First-principles data

DD-RSH-CAM run on B2 KCl (Pm-3m) finished: calculated energy gap = 8.73 eV [experiment: KCl (Fm-3m): band gap = 8.4 eV (direct)]
vdW-DF3-opt2 run on moschelite (HgI) finished: mass density = 7.74 g/cm³, E_compound − E_competing phases = -39 meV per atom [experiment: density = 7.7 g/cm³ (tetragonal)]
DFT-HSE06 run on dolomite CaMg(CO₃)₂ finished: calculated energy gap = 7.23 eV
r2SCAN+U run on AcBi₂NiReO₉ (P2₁, no. 4) finished: heat of formation = -2.00 eV atom⁻¹